Simulation summary

Ba5(BO3)3F (Pnma) by DFT-r2SCAN → hole mass (along c) 3.4 m_e, hole mass (along b) 8.7 m_e, hole mass (along a) 20 m_e